{"formula": "BaCu₂S₂", "sg": "C2/m", "xc": "HSE06", "calculated direct band gap [eV]": 1.88, "lab value": "BaCu2S2 (α, Pnma): band gap 2.3 eV"}
{"formula": "4H polytype of SiC containing 10^16.7 Sc dopant atoms/cm³ after growth at 2100 °C in a 10^−1 bar hydrogen ambient with anion share 1", "xc": "r2SCAN", "remark": "hydrogen from H2 or its compound with the anion, whichever gives it the lower chemical potential; in holes, at the solubility limit", "log10 of the maximum achievable doping in cm⁻³": 15.98}
{"formula": "CsBaRh4Ge4", "sg": "P4/mmm", "xc": "r²SCAN", "volume [Å³/atom]": 23.2}
{"formula": "Zr₂Co₂In", "sg": "P4/mbm", "xc": "r²SCAN", "crystal density [g/cm^3]": 7.91, "energy relative to competing phases [meV/atom]": -1, "atomization energy per atom [eV per atom]": 4.99, "DOS at the Fermi level [per eV per atom]": 0.74}
{"formula": "Pt Σ5(210) grain boundary with two Bi atoms", "xc": "PBE", "E_GB [J/m²]": -0.443, "mean solute segregation energy [eV per solute]": -1.51, "segregation energy for the most loosely bound solute [eV]": -1.65}
{"formula": "D019 ZrNi₃", "sg": "P6₃/mmc", "xc": "r²SCAN", "formation energy from the elements [eV per atom]": -0.44}
{"formula": "Ba₂CuNiN₂", "sg": "P-1", "xc": "r²SCAN", "formation energy from the elements [eV per atom]": -0.53}
{"formula": "LaTh2Ni2", "sg": "Cmmm", "xc": "r2SCAN+rVV10", "γ (most stable face and termination) [J/m²]": 0.76, "electron work function for the energetically most favorable surface orientation and termination [eV]": 2.91}
{"formula": "LaZnSn", "sg": "P6₃/mmc", "xc": "PBEsol", "volume [Å³/atom]": 25.3}
{"formula": "NaYTe₂", "sg": "R-3m", "xc": "r2SCAN+rVV10", "volume [Å³/atom]": 31.3}
{"formula": "Y2PaPO4", "sg": "R-3m", "xc": "r²SCAN", "magnetization M [μB per atom]": 0.00}
{"formula": "BaCdO2", "sg": "Pnma", "xc": "the study of doping limits (r2SCAN, against HSE06's band edges)", "p-type dopability limit above the valence band edge [eV]": 0.40, "n-type pinning energy below the CBM [eV]": -0.59}